Relaxed structures from a DFT study of Zn on Nb's site at the 1/2⟨111⟩ 71° mixed dislocation in Nb (Im-3m)

They can include metastable forms and reference structures, such as a clean host or a free molecule. Learned potentials proposed many of the starting structures, and made any amorphous part.

The defect in the dipole's cell (Nb413Zn), relaxed in PBEsol with the first 231 atoms held:
414
Lattice="30.7444 0 -0.4724 1.2565 27.8429 0.4441 0 0 8.5031" pbc="T T T"
Nb 22.261 0.869 -0.158
Nb 30.172 14.878 -0.201
Nb 30.589 0.987 -0.059
Nb 26.394 3.085 -0.128
Nb 18.149 3.307 -0.14
Nb 22.319 5.407 -0.131
Nb 30.457 5.461 -0.126
Nb 26.357 7.661 -0.135
Nb 18.396 7.866 -0.108
Nb 22.403 10.064 -0.128
Nb 30.254 10.107 -0.138
Nb 26.313 12.347 -0.138
Nb 18.601 12.674 -0.056
Nb 22.437 14.836 -0.087
Nb 10.872 8.431 0.123
Nb 23.456 24.223 0.204
Nb 19.292 26.697 0.184
Nb 3.557 7.941 0.307
Nb 3.998 3.44 0.402
Nb 8.165 5.905 0.442
Nb 27.678 26.411 0.353
Nb 27.799 21.94 0.467
Nb 16.674 1.158 0.729
Nb 12.51 3.631 0.707
Nb 28.869 17.155 0.727
Nb 25.028 0.812 0.815
Nb 20.915 3.177 0.809
Nb 29.146 3.159 0.826
Nb 25.023 5.361 0.81
Nb 16.885 5.607 0.83
Nb 29.027 7.71 0.813
Nb 21.031 7.76 0.818
Nb 25.02 9.994 0.808
Nb 28.905 12.417 0.795
Nb 21.147 12.513 0.847
Nb 25.007 14.714 0.813
Nb 25.105 19.421 0.789
Nb 17.26 10.335 0.872
Nb 21.224 17.34 0.932
Nb 13.279 8.176 0.956
Nb 21.863 22.118 1.044
Nb 6.088 8.137 1.176
Nb 22.105 26.534 1.169
Nb 2.453 5.571 1.292
Nb 2.082 10.26 1.252
Nb 26.288 24.153 1.263
Nb 6.842 3.615 1.421
Nb 30.477 26.536 1.359
Nb 19.48 0.996 1.702
Nb 15.344 3.463 1.724
Nb 11.181 5.919 1.677
Nb 27.601 14.728 1.735
Nb 27.798 0.863 1.791
Nb 23.657 3.092 1.754
Nb 27.733 5.382 1.756
Nb 19.61 5.498 1.765
Nb 23.688 7.681 1.753
Nb 15.797 7.991 1.822
Nb 27.645 10.01 1.756
Nb 19.812 10.186 1.781
Nb 23.72 12.387 1.764
Nb 23.726 17.131 1.813
Nb 27.474 19.428 1.751
Nb 19.9 15.005 1.861
Nb 8.502 8.416 1.996
Nb 20.622 24.391 2.023
Nb 24.782 21.933 2.066
Nb 0.938 7.81 2.226
Nb 0.727 12.575 2.179
Nb 24.898 26.41 2.17
Nb 1.182 3.284 2.259
Nb 5.244 5.707 2.257
Nb 29.123 24.231 2.323
Nb 9.678 3.696 2.482
Nb 30.171 14.878 2.633
Nb 22.261 0.869 2.677
Nb 26.394 3.085 2.706
Nb 18.149 3.307 2.694
Nb 22.319 5.407 2.704
Nb 30.457 5.461 2.708
Nb 14.103 5.736 2.703
Nb 26.357 7.661 2.7
Nb 18.396 7.866 2.727
Nb 22.403 10.064 2.706
Nb 30.254 10.107 2.697
Nb 26.313 12.347 2.697
Nb 22.437 14.836 2.748
Nb 26.298 17.023 2.688
Nb 30.589 0.987 2.775
Nb 18.601 12.674 2.778
Nb 22.696 19.679 2.793
Nb 10.872 8.432 2.958
Nb 23.456 24.222 3.039
Nb 19.292 26.697 3.019
Nb 3.557 7.941 3.141
Nb 3.998 3.44 3.236
Nb 27.678 26.411 3.187
Nb 8.165 5.905 3.276
Nb 27.799 21.941 3.302
Nb 12.509 3.631 3.541
Nb 25.028 0.812 3.649
Nb 16.674 1.158 3.563
Nb 20.915 3.177 3.643
Nb 25.023 5.361 3.644
Nb 29.027 7.71 3.647
Nb 25.02 9.994 3.643
Nb 28.905 12.417 3.629
Nb 25.007 14.714 3.648
Nb 28.869 17.155 3.561
Nb 25.105 19.421 3.623
Nb 29.146 3.159 3.66
Nb 16.885 5.607 3.665
Nb 21.031 7.76 3.652
Nb 17.26 10.335 3.706
Nb 21.147 12.513 3.681
Nb 13.28 8.177 3.79
Nb 21.224 17.34 3.766
Nb 21.863 22.118 3.878
Nb 6.088 8.137 4.011
Nb 22.105 26.534 4.003
Nb 2.453 5.571 4.126
Nb 2.081 10.26 4.086
Nb 26.288 24.153 4.098
Nb 30.477 26.536 4.193
Nb 6.842 3.615 4.256
Nb 19.48 0.996 4.537
Nb 11.181 5.919 4.512
Nb 27.798 0.863 4.625
Nb 23.656 3.092 4.588
Nb 15.344 3.463 4.558
Nb 27.733 5.382 4.591
Nb 19.61 5.498 4.599
Nb 23.688 7.681 4.587
Nb 27.644 10.01 4.591
Nb 19.812 10.186 4.616
Nb 23.72 12.387 4.599
Nb 27.601 14.728 4.57
Nb 23.726 17.131 4.647
Nb 27.474 19.429 4.585
Nb 15.797 7.991 4.657
Nb 19.9 15.005 4.695
Nb 8.502 8.416 4.83
Nb 24.783 21.933 4.901
Nb 20.622 24.391 4.857
Nb 0.727 12.575 5.013
Nb 24.898 26.41 5.004
Nb 1.182 3.284 5.094
Nb 5.244 5.707 5.091
Nb 0.938 7.81 5.06
Nb 29.124 24.231 5.158
Nb 9.678 3.696 5.316
Nb 22.261 0.869 5.511
Nb 26.393 3.085 5.54
Nb 18.149 3.307 5.528
Nb 22.319 5.407 5.538
Nb 30.457 5.461 5.543
Nb 14.103 5.736 5.537
Nb 26.357 7.661 5.534
Nb 22.403 10.064 5.54
Nb 30.254 10.107 5.531
Nb 26.313 12.347 5.531
Nb 30.171 14.878 5.467
Nb 26.298 17.023 5.523
Nb 30.589 0.987 5.609
Nb 18.396 7.866 5.561
Nb 18.601 12.674 5.613
Nb 22.437 14.836 5.582
Nb 22.696 19.679 5.628
Nb 10.872 8.432 5.792
Nb 23.456 24.222 5.873
Nb 19.292 26.697 5.853
Nb 3.557 7.941 5.976
Nb 27.678 26.411 6.021
Nb 3.998 3.44 6.071
Nb 8.165 5.905 6.11
Nb 27.799 21.941 6.136
Nb 16.674 1.158 6.397
Nb 12.51 3.63 6.376
Nb 28.869 17.155 6.396
Nb 25.028 0.812 6.483
Nb 20.914 3.177 6.478
Nb 29.146 3.159 6.495
Nb 25.023 5.361 6.478
Nb 16.885 5.607 6.499
Nb 29.027 7.71 6.481
Nb 21.031 7.76 6.487
Nb 25.02 9.994 6.477
Nb 17.26 10.335 6.54
Nb 28.905 12.417 6.463
Nb 21.147 12.513 6.516
Nb 25.007 14.714 6.482
Nb 25.105 19.422 6.458
Nb 13.28 8.177 6.625
Nb 21.224 17.34 6.6
Nb 21.863 22.118 6.712
Nb 6.088 8.137 6.845
Nb 22.105 26.534 6.838
Nb 2.082 10.26 6.921
Nb 26.288 24.153 6.932
Nb 2.453 5.571 6.96
Nb 30.477 26.536 7.027
Nb 6.842 3.615 7.09
Nb 11.181 5.919 7.346
Nb 19.48 0.996 7.371
Nb 23.656 3.092 7.422
Nb 15.344 3.463 7.393
Nb 27.733 5.382 7.425
Nb 19.61 5.498 7.433
Nb 23.687 7.681 7.422
Nb 27.644 10.01 7.425
Nb 19.812 10.186 7.45
Nb 23.72 12.387 7.433
Nb 27.601 14.728 7.404
Nb 27.474 19.429 7.42
Nb 27.798 0.863 7.459
Nb 15.797 7.991 7.491
Nb 19.9 15.005 7.529
Nb 23.726 17.131 7.482
Nb 8.502 8.416 7.665
Nb 24.782 21.933 7.735
Nb 20.622 24.391 7.691
Nb 0.727 12.575 7.847
Nb 24.898 26.41 7.838
Nb 1.182 3.284 7.928
Nb 5.244 5.707 7.926
Nb 0.938 7.81 7.894
Nb 29.124 24.231 7.992
Nb 9.678 3.696 8.15
Nb 14.103 5.736 8.371
Nb 26.298 17.023 8.357
Nb 22.696 19.679 8.462
Nb 14.751 10.515 -0.019
Nb 18.715 17.52 0.043
Nb 10.964 13.143 0.098
Nb 14.825 15.347 0.063
Nb 19.08 22.247 0.085
Nb 7.106 10.691 0.188
Nb 3.264 12.771 0.235
Nb 8.291 1.434 0.559
Nb 13.537 13.022 0.997
Nb 17.371 15.181 0.969
Nb 13.553 17.796 1.049
Nb 17.57 19.986 1.024
Nb 5.53 22.368 1.046
Nb 1.228 24.402 0.981
Nb 9.575 24.741 1.049
Nb 5.382 26.852 0.975
Nb 9.676 10.83 1.058
Nb 5.805 12.971 1.116
Nb 1.967 15.078 1.15
Nb 9.665 15.523 1.059
Nb 5.731 17.748 1.058
Nb 1.675 19.904 1.076
Nb 9.611 20.184 1.062
Nb 13.629 22.436 1.053
Nb 17.812 24.546 1.053
Nb 13.701 26.98 1.068
Nb 2.666 1.144 1.396
Nb 30.726 22.139 1.488
Nb 11.068 1.44 1.576
Nb 31.371 17.389 1.603
Nb 12.248 10.724 1.934
Nb 16.074 12.851 1.887
Nb 20.173 19.864 1.926
Nb 8.373 13.126 2.014
Nb 4.505 15.273 2.04
Nb 12.259 15.455 1.974
Nb 16.158 17.67 1.968
Nb 8.338 17.856 2.005
Nb 4.275 20.029 1.984
Nb 12.257 20.166 2.009
Nb 8.251 22.439 2.008
Nb 16.351 22.353 1.984
Nb 4.048 24.556 1.961
Nb 12.317 24.767 1.984
Nb 16.484 26.857 2.044
Nb 8.17 26.977 1.958
Nb 4.602 10.458 2.143
Nb 5.49 1.308 2.389
Nb 13.861 1.319 2.575
Nb 29.885 19.709 2.568
Nb 14.751 10.516 2.815
Nb 2.56 26.695 2.824
Nb 10.965 13.141 2.933
Nb 14.827 15.344 2.899
Nb 18.713 17.519 2.877
Nb 10.954 17.857 2.939
Nb 6.94 20.134 2.932
Nb 14.918 20.091 2.94
Nb 19.08 22.247 2.918
Nb 2.778 22.272 2.927
Nb 10.948 22.492 2.931
Nb 6.835 24.667 2.929
Nb 15.048 24.672 2.936
Nb 10.937 27.035 2.931
Nb 7.107 10.691 3.022
Nb 7.077 15.447 2.962
Nb 3.149 17.585 2.965
Nb 3.264 12.771 3.068
Nb 8.289 1.435 3.394
Nb 13.536 13.021 3.835
Nb 17.372 15.18 3.804
Nb 1.228 24.403 3.817
Nb 5.379 26.857 3.804
Nb 9.676 10.828 3.894
Nb 5.804 12.97 3.947
Nb 9.659 15.511 3.885
Nb 5.725 17.739 3.885
Nb 13.561 17.79 3.874
Nb 1.673 19.905 3.915
Nb 17.574 19.988 3.853
Zn 9.615 20.181 3.879
Nb 5.525 22.374 3.872
Nb 13.638 22.435 3.879
Nb 17.814 24.546 3.887
Nb 9.573 24.75 3.874
Nb 13.702 26.983 3.908
Nb 1.966 15.075 3.984
Nb 2.665 1.146 4.233
Nb 30.726 22.139 4.322
Nb 11.067 1.44 4.41
Nb 31.374 17.389 4.437
Nb 16.074 12.851 4.721
Nb 12.247 10.724 4.767
Nb 8.374 13.123 4.847
Nb 12.243 15.482 4.808
Nb 16.159 17.669 4.802
Nb 8.325 17.839 4.824
Nb 20.177 19.863 4.763
Nb 4.311 20.032 4.818
Nb 12.287 20.168 4.83
Nb 16.353 22.354 4.817
Nb 8.235 22.468 4.831
Nb 4.047 24.557 4.795
Nb 12.298 24.736 4.819
Nb 8.169 26.981 4.793
Nb 4.501 15.271 4.874
Nb 16.483 26.856 4.878
Nb 4.602 10.457 4.978
Nb 5.489 1.309 5.223
Nb 13.859 1.317 5.411
Nb 29.888 19.708 5.405
Nb 14.751 10.517 5.65
Nb 14.823 15.345 5.734
Nb 18.716 17.519 5.711
Nb 2.558 26.697 5.658
Nb 10.965 13.143 5.766
Nb 7.061 15.419 5.796
Nb 3.15 17.586 5.799
Nb 10.942 17.871 5.759
Nb 6.969 20.13 5.752
Nb 14.953 20.088 5.773
Nb 19.081 22.247 5.752
Nb 2.78 22.27 5.76
Nb 10.93 22.461 5.753
Nb 6.815 24.696 5.764
Nb 15.046 24.671 5.771
Nb 10.936 27.03 5.765
Nb 7.106 10.691 5.855
Nb 3.264 12.77 5.902
Nb 8.287 1.434 6.228
Nb 17.372 15.182 6.639
Nb 5.381 26.855 6.643
Nb 9.675 10.83 6.73
Nb 13.536 13.021 6.667
Nb 9.654 15.522 6.711
Nb 5.733 17.746 6.711
Nb 13.557 17.798 6.702
Nb 1.676 19.903 6.743
Nb 17.571 19.987 6.691
Nb 9.616 20.179 6.699
Nb 5.533 22.376 6.698
Nb 13.63 22.428 6.704
Nb 1.229 24.404 6.651
Nb 17.813 24.544 6.723
Nb 9.571 24.741 6.701
Nb 13.699 26.977 6.735
Nb 5.804 12.971 6.785
Nb 1.968 15.075 6.82
Nb 2.663 1.148 7.066
Nb 11.068 1.441 7.243
Nb 30.727 22.139 7.155
Nb 31.372 17.39 7.271
Nb 12.248 10.725 7.602
Nb 16.074 12.851 7.554
Nb 16.158 17.667 7.638
Nb 20.176 19.863 7.596
Nb 4.045 24.556 7.631
Nb 8.172 26.979 7.63
Nb 8.375 13.126 7.682
Nb 4.503 15.275 7.711
Nb 12.254 15.466 7.652
Nb 8.334 17.851 7.67
Nb 4.289 20.033 7.663
Nb 12.265 20.165 7.671
Nb 8.246 22.445 7.669
Nb 16.349 22.355 7.655
Nb 12.308 24.758 7.664
Nb 16.483 26.856 7.711
Nb 4.602 10.456 7.812
Nb 5.489 1.309 8.059
Nb 13.862 1.32 8.245
Nb 29.885 19.709 8.239
Nb 2.559 26.696 8.494
Nb 7.068 15.431 8.621
Nb 3.151 17.583 8.631
Nb 10.945 17.869 8.597
Nb 6.961 20.132 8.593
Nb 14.939 20.09 8.596
Nb 2.78 22.273 8.593
Nb 10.936 22.47 8.594
Nb 6.823 24.687 8.587
Nb 15.048 24.669 8.603
Nb 10.934 27.032 8.597

The defect in the perfect supercell (Nb215Zn), relaxed in PBEsol with the first 36 atoms held:
216
Lattice="21.3781 0 -0.9448 12.0252 20.8283 0 0 0 8.5031" pbc="T T T"
Nb 8.017 9.257 0
Nb 12.025 11.571 0
Nb 24.05 13.886 0
Nb 20.042 16.2 0
Nb 10.689 9.257 0.945
Nb 6.681 11.571 0.945
Nb 18.706 13.886 0.945
Nb 22.714 16.2 0.945
Nb 9.353 6.943 1.89
Nb 9.353 11.571 1.89
Nb 21.378 13.886 1.89
Nb 21.378 18.514 1.89
Nb 8.017 9.257 2.834
Nb 12.025 11.571 2.834
Nb 24.05 13.886 2.834
Nb 20.042 16.2 2.834
Nb 10.689 9.257 3.779
Nb 6.681 11.571 3.779
Nb 18.706 13.886 3.779
Nb 22.714 16.2 3.779
Nb 9.353 6.943 4.724
Nb 9.353 11.571 4.724
Nb 21.378 13.886 4.724
Nb 21.378 18.514 4.724
Nb 8.017 9.257 5.669
Nb 12.025 11.571 5.669
Nb 24.05 13.886 5.669
Nb 20.042 16.2 5.669
Nb 10.689 9.257 6.614
Nb 6.681 11.571 6.614
Nb 18.706 13.886 6.614
Nb 22.714 16.2 6.614
Nb 9.353 6.943 7.558
Nb 9.353 11.571 7.558
Nb 21.378 13.886 7.558
Nb 21.378 18.514 7.558
Nb 8.014 0.001 0
Nb 16.043 0.005 0.001
Nb 3.984 2.316 0.007
Nb 12.029 2.314 0.005
Zn 20.042 2.314 0
Nb 8.014 4.628 0.001
Nb 16.043 4.623 -0.001
Nb 24.041 4.623 0
Nb 12.027 6.941 0.002
Nb 20.043 6.931 0
Nb 16.037 9.255 -0.003
Nb 24.048 9.256 0.001
Nb 20.043 11.569 0
Nb 8.019 13.887 0.002
Nb 16.032 13.885 -0.002
Nb 12.024 16.203 -0.002
Nb 28.061 16.201 -0.001
Nb 16.029 18.517 -0.001
Nb 24.053 18.516 0.001
Nb 32.066 18.526 0
Nb 12.026 20.825 0
Nb 2.663 0.005 0.946
Nb 10.692 0 0.944
Nb 6.677 2.315 0.94
Nb 14.722 2.313 0.937
Nb 10.693 4.628 0.945
Nb 18.706 4.632 0.945
Nb 6.678 6.941 0.944
Nb 14.702 6.939 0.947
Nb 22.703 6.924 0.935
Nb 18.707 9.254 0.947
Nb 14.699 11.572 0.947
Nb 22.712 11.57 0.943
Nb 10.688 13.888 0.945
Nb 26.723 13.886 0.947
Nb 14.694 16.202 0.948
Nb 18.704 18.516 0.944
Nb 26.725 18.517 0.948
Nb 18.701 -0.001 0.953
Nb 5.341 0.001 1.89
Nb 13.369 0.001 1.89
Nb 21.366 0.021 1.875
Nb 1.338 2.311 1.893
Nb 9.357 2.315 1.89
Nb 17.399 2.314 1.874
Nb 5.34 4.627 1.888
Nb 13.37 4.625 1.889
Nb 21.366 4.606 1.872
Nb 25.381 6.938 1.886
Nb 17.365 6.952 1.899
Nb 5.343 9.255 1.888
Nb 13.364 9.257 1.889
Nb 21.376 9.251 1.887
Nb 17.37 11.572 1.89
Nb 25.385 11.57 1.888
Nb 13.358 13.887 1.888
Nb 9.354 16.203 1.892
Nb 17.368 16.203 1.89
Nb 25.387 16.2 1.89
Nb 13.349 18.534 1.88
Nb 29.39 18.503 1.9
Nb 8.018 0 2.833
Nb 16.054 0.006 2.827
Nb 4.019 2.314 2.841
Nb 12.032 2.313 2.833
Nb 20.044 2.315 2.819
Nb 8.018 4.628 2.834
Nb 16.055 4.618 2.826
Nb 24.034 4.615 2.825
Nb 12.031 6.942 2.837
Nb 20.039 6.922 2.826
Nb 16.036 9.254 2.835
Nb 24.046 9.252 2.83
Nb 20.041 11.569 2.835
Nb 8.016 13.886 2.836
Nb 16.032 13.89 2.835
Nb 12.023 16.207 2.833
Nb 28.061 16.204 2.838
Nb 16.028 18.519 2.832
Nb 24.055 18.515 2.836
Nb 32.064 18.534 2.826
Nb 2.657 0.013 3.771
Nb 10.69 0 3.778
Nb 18.717 0.016 3.792
Nb 6.679 2.315 3.779
Nb 14.696 2.312 3.784
Nb 22.696 2.314 3.79
Nb 10.691 4.628 3.778
Nb 18.715 4.613 3.79
Nb 6.678 6.94 3.779
Nb 14.702 6.936 3.783
Nb 22.715 6.944 3.779
Nb 18.71 9.252 3.781
Nb 14.697 11.574 3.78
Nb 22.713 11.571 3.776
Nb 10.687 13.889 3.779
Nb 26.722 13.884 3.78
Nb 14.695 16.206 3.777
Nb 18.703 18.518 3.78
Nb 26.725 18.519 3.786
Nb 5.337 0.001 4.727
Nb 13.37 0 4.723
Nb 21.369 0.016 4.713
Nb 9.353 2.314 4.724
Nb 17.388 2.314 4.714
Nb 5.336 4.629 4.725
Nb 13.369 4.628 4.721
Nb 21.367 4.613 4.711
Nb 17.369 6.945 4.72
Nb 5.344 9.256 4.721
Nb 13.362 9.256 4.725
Nb 21.373 9.253 4.72
Nb 17.371 11.569 4.727
Nb 25.387 11.573 4.724
Nb 13.36 13.887 4.722
Nb 9.358 16.204 4.728
Nb 17.369 16.201 4.723
Nb 25.387 16.201 4.727
Nb 13.362 18.512 4.728
Nb 29.394 18.512 4.724
Nb 8.016 0.001 5.67
Nb 16.05 0.013 5.679
Nb 4.01 2.317 5.664
Nb 12.027 2.314 5.669
Nb 20.041 2.314 5.684
Nb 8.015 4.629 5.67
Nb 16.05 4.616 5.677
Nb 24.029 4.622 5.677
Nb 4.006 6.938 5.662
Nb 12.028 6.939 5.668
Nb 20.045 6.923 5.677
Nb 16.036 9.251 5.671
Nb 24.048 9.253 5.665
Nb 20.044 11.568 5.669
Nb 8.018 13.886 5.672
Nb 16.034 13.883 5.668
Nb 12.021 16.205 5.667
Nb 28.063 16.205 5.674
Nb 16.03 18.52 5.665
Nb 24.053 18.517 5.669
Nb 32.07 18.535 5.678
Nb 2.651 0.011 6.622
Nb 10.688 0.001 6.613
Nb 18.719 0.023 6.631
Nb 6.674 2.316 6.615
Nb 14.687 2.314 6.607
Nb 22.685 2.314 6.629
Nb 10.688 4.629 6.615
Nb 18.719 4.607 6.628
Nb 6.676 6.942 6.612
Nb 14.703 6.938 6.616
Nb 22.719 6.955 6.603
Nb 18.709 9.25 6.615
Nb 14.699 11.567 6.613
Nb 22.715 11.571 6.612
Nb 10.69 13.888 6.613
Nb 26.724 13.888 6.616
Nb 14.695 16.203 6.613
Nb 18.701 18.515 6.611
Nb 26.728 18.519 6.617
Nb 13.366 18.505 7.549
Nb 5.336 0.003 7.559
Nb 13.366 0.001 7.559
Nb 9.349 2.314 7.558
Nb 17.367 2.316 7.555
Nb 5.337 4.628 7.558
Nb 13.365 4.628 7.558
Nb 21.382 4.629 7.551
Nb 17.382 6.923 7.569
Nb 5.344 9.257 7.558
Nb 13.363 9.254 7.558
Nb 21.377 9.254 7.556
Nb 17.373 11.57 7.56
Nb 25.386 11.571 7.557
Nb 13.361 13.885 7.558
Nb 9.355 16.206 7.561
Nb 17.367 16.2 7.559
Nb 25.388 16.203 7.56
Nb 29.406 18.534 7.569
Nb 4.006 6.941 8.5
